Simulation summary

- In4AsP3 (P-43m), interstitial C, an ordered alloy: r2SCAN+rVV10 Bader charge of the C atom in charge state +2 -1.50 e, Bader charge of the C atom in charge state +1 -1.59 e, Bader charge of the C atom in charge state 0 -1.57 e
- C on O's site in a stack of amorphous HfO2 between TiN(001) electrodes with 5.2 more O per nm², in the electrode's outer plane at interface 1, at a site bonded to 1 Hf + 1 Ti, 8.6×10¹³ per cm²: LAK (remark: one site in one model; the defect moves or rebonds away from this site) Bader effective charge of the C atom (negative = electrons gained) -0.86 e